Calculated properties

We ran r2SCAN meta-GGA on MgMnN₂ (space group R3̄m) and found that its hole mass (in the ab plane) is 0.95 m_e and its hole mass (along c) is 2.3 m_e.